Simulation summary

An As_{Ge} center in GeMgTe₂ [R3̄m, rhombohedral] (in the growth that favours it most) was studied in r2SCAN+rVV10 with HSE06 band edges, where its E_form at the VBM (q = +1) equals 0.38 eV and its E_form at the VBM (q = -1) equals 1.25 eV.
A Si_{Ge} center in α-cristobalite germanium dioxide (in the growth that favours it most) was studied in r2SCAN with HSE06 band edges, where its E_form at the VBM (q = 0) equals 0.01 eV.
Within r2SCAN+rVV10 with HSE06 band edges, Cr on Ga's site in Ga4GeSb2Te [I-42m] (in the growth that favours it most) is found to have an E_form at the VBM (q = +1) of 1.91 eV, an E_form at the VBM (q = 0) of 1.65 eV, an E_form at the VBM (q = -1) of 2.10 eV and an E_form at the VBM (q = -2) of 3.09 eV.
Si vacancy in CsSmSiS4 [P212121] (in the growth that favours it most) was studied in r2SCAN+rVV10 with HSE06 band edges, where its E_form at the VBM (q = -4) equals 12.62 eV.
C on As's site in InGa3As4 [P-43m] (in the growth that favours it most) was studied in r2SCAN+rVV10 with HSE06 band edges, where its E_form at the VBM (q = 0) equals 2.32 eV and its E_form at the VBM (q = -1) equals 2.35 eV.
Within r2SCAN with HSE06 band edges, a Tm_{Ba} center in double perovskite Ba₂NbO₆Tm (in the growth that favours it most) (remark: further charges may be stable) is found to have an E_form at the VBM (q = +1) of -1.88 eV and an E_form at the VBM (q = 0) of 2.03 eV.
Interstitial H in CaMg3(CO3)4 [R32] (in the growth that favours it most) was studied in r2SCAN with HSE06 band edges, where its E_form at the VBM (q = +1) equals -1.51 eV and its E_form at the VBM (q = -1) equals 5.85 eV.
Within r2SCAN with HSE06 band edges, a Pm_{Zn} center in zinc oxide [P6₃mc, hexagonal] (site 2b at 1/3 2/3 0.17, in the growth that favours it most) is found to have an E_form at the VBM (q = +1) of -1.24 eV and an E_form at the VBM (q = 0) of 1.16 eV.